Simulation summary

YAlN2 (R3m) by PBE -> static dielectric constant 13
LiOH (P4/nmm) by PBE+D3(BJ) -> static dielectric constant 7